With DFT (PBEsol), we obtain for tetragonal WCoPt2 in I4/mmm (spins alternating (110) planes) (remark: doubtful: the average over energy may be far from the value at the Fermi level itself, and can even change the other way) a DOS within ~0.4 eV of EF of 1.052 states/eV per atom.
With DFT (r2SCAN), we obtain for tetragonal manganese dihydride (MnH2) in I4/mmm (at 15 GPa) (remark: not the ground state) a DOS within ~0.4 eV of EF of 0.344 states/eV per atom and a maximum site-projected spin moment of 2.667 μB.
With DFT (PBEsol), we obtain for orthorhombic SrFeN2 in Cmce (+0.75% biaxial strain in the (100) plane) a DOS within ~0.4 eV of EF of 0.627 states/eV per atom, an energy difference ΔE with respect to the unstrained lattice of 0.880 meV/atom and an average in-plane stress (σxx + σyy)/2 (tensile > 0) of 1.600 GPa.
With DFT (PBEsol), we obtain for monoclinic Fe6PtPd in Cm a DOS within ~0.4 eV of EF of 1.195 states/eV per atom, a spin polarization near EF of -36.25 % and a maximum site-projected spin moment of 2.680 μB.